Simulation summary

| Formula | Space group | Case | Functional | Remark | Result |
|---|---|---|---|---|---|
| clean Si0.75Ge0.25(001)-2×1 | - | band of the antisymmetric Ge-H stretch of GeH3 bonded to Si (one mode per cell) at the reacting site after the step GeH4(g) → GeH3* + H* (at the two atoms of one dimer (bare Si and bare Si)), A_cell = 2.4 nm² | r²SCAN+rVV10 | the product may have lower forms | mean bond length ⟨r⟩ of the stretching bonds 1.529 Å; interatomic force constant along the bond axis, from the Cartesian Hessian 15.8 eV/Å² |
| electron ionization of gaseous Zr(SH)₃ with neutral loss of Zr(SH)₂ to leave SH⁺ and 2 free electrons | - | - | B2GP-PLYP-D3(BJ)//ωB97X-D3(BJ) | not checked against measurements; a ground state's spin is unsure | thermochemical threshold at 0 K 14.34 eV |
| hydroxylated m-HfO₂(1̄11) with 2.3 terminal and 2.3 bridging OH groups per nm² | - | band of the Hf-O stretch of OH bonded to Hf (mixed with the torsion of OH bonded to Hf; 2 modes per cell) at the reacting site before the step O-H* + HfI4 → O-HfI3* + HI, A_cell = 1.3 nm² | r²SCAN+rVV10 | such values missed their lab check in r2SCAN+rVV10; less sure, as it couples to atoms that were held | intensity-weighted mean harmonic frequency 538 1/cm; harmonic frequency of the deuterated isotopologue (D replacing H) 537 1/cm |
| amorphous HfO₂ capacitor with TaN(001) electrodes and 4.8 excess O atoms per nm² | - | Hf atom (bonded to 7 O at 2.04 to 2.38 Å and 1 N at 2.36 Å; 2.5 Å into the amorphous HfO2 from the electrode's outer plane) in a stack | LAK ΔSCF on r²SCAN geometries | atoms' shifts narrowly missed their lab check; one small model of the interface; the stack has a lower, rebuilt form; a final state screened by an electron from the metal, up to 1 eV under the poorly screened one; the oxide's binding energies are probably too high | Hf 4f XPS binding energy difference (solid vs. Fermi level minus gas-phase HfF₄ vs. vacuum level) -8.06 eV |
| gas-phase ligand exchange between MoOF₄ and Si₂H₆ to form MoH(O)F₃ and SiH₃SiH₂F | - | - | r²SCAN-D4//ωB97X-D3(BJ) (ωB97X-V for some structures) | not checked against measurements | 298 K activation enthalpy for the singlet channel measured from the separated-reactant asymptote 79.6 kJ mol⁻¹ |
| amorphous indium gallium zinc oxide with an atomic ratio of In:Ga:Zn = 5:1:6 | - | In atom (with a share of the trapped electrons; neighbours O at 2.10, 2.23, 2.31 and 2.47 Å; nearest metal Zn at 2.65 Å; 2.6 Å from the defect) at interstitial H (charge -1; as a hydroxyl; nearest metals Zn at 2.5 Å, In at 2.6 Å, In at 2.6 Å, Ga at 2.7 Å and Zn at 2.9 Å) | DFT-r2SCAN | such values missed their lab check, which had only other elements; a learned potential made the glass; it may ionize in a larger cell; metals trap two of the electrons, and in HSE06 such forms are almost never as stable as charge +1 | ¹¹⁵In quadrupolar coupling constant C_Q -376 MHz; asymmetry parameter η of the electric field gradient tensor 0.31 |
| gas-phase dissociative ionization e⁻ + BMe2(OEt) → BMe(OEt) + CH3⁺ + 2 e⁻ | - | - | r²SCAN-D4//ωB97X-D3(BJ) | not checked against measurements | thermochemical threshold at 0 K 14.18 eV |
| InGaZnO₄ | P2/m | P_{O} defect, ordered-cation model, O site with local environment In×3, Zn×1, mean 2.12 Å, N↑ − N↓ equivalent to 1 μB at q = +6 and 0 μB at q = +5 | HISS | it has rearranged away from the named sites; one charge is never the lowest (negative U); an unsure charge correction; such values missed their lab check | vertical luminescence energy for conduction-band electron capture, initial defect charge +6 1.94 eV; vertical optical ionization energy, hole to the valence band, initial charge state +6 2.10 eV |
| HfO₂ in the tetragonal P42/nmc phase with 6.25% titanium substitution on the cation sublattice | - | unstressed, disorder represented by a single Hf₃₀Ti₂O₆₄ quasirandom cell | r²SCAN+rVV10 | - | cell volume divided by the number of cation sites 33.00 Å3 |
| hydroxylated α-Al₂O₃(0001) slab carrying 15.3 bridging OH groups per square nanometer of surface | - | F atom (in F4HMoO; bonded to Mo; accepting an H bond from O; one of 3 alike) of the adsorbed product of the step O-MoF5* + H2O → O-MoF4(OH)* + HF (earlier: MoF6 binds at O-H and loses F as HF), adsorbed at an areal density of 0.73/nm² | r²SCAN ΔSCF on r²SCAN+rVV10 geometries | its lab check passed, but had no case like this; the product may have lower forms; less sure, as electrons probably drifted into a level that the hole pulls down | binding energy E_b of the fluorine 1s level with respect to the vacuum level of the surface without adsorbates (calibrated to one measured line) 689.51 eV |
| amorphous indium gallium zinc oxide with an atomic ratio of In:Ga:Zn = 4:2:3 | - | H atom (of a hydroxyl; nearest O at 0.974 and 2.12 Å; its O has In at 2.14 Å (which has 5 O), In at 2.22 Å (6 O)) at interstitial H (charge -1; as a hydroxyl; nearest metals In at 2.6 Å, In at 2.7 Å, In at 3.0 Å, Zn at 3.0 Å and In at 3.2 Å) | LAK on r²SCAN geometries | such values missed their lab check, which had only other elements; a learned potential made the glass; metals trap two of the electrons, and in HSE06 such forms are almost never as stable as charge +1 | electric quadrupole coupling constant C_Q of the ²H nucleus 0.274 MHz; asymmetry parameter η of the electric field gradient tensor 0.02 |
| N_O substitution in the Ti₃AlC(001)/amorphous HfO₂/Ti₃AlC(001) sandwich | - | amorphous HfO₂ region, 8.8 Å away from the last atomic plane of the electrode at interface 1, bonded to 3×Hf, 7.2×10¹³ cm⁻² | DFT-HSE06 | one site in one model; run without spin | defect charge state in electronic equilibrium with the electrode -1 e; ΔN_Bader of the electrode due to the defect (positive for electrons gained) -0.16; shortest bond distance from the N atom, to a neighboring Hf 2.13 Å; Q_Bader(N) -1.81 e |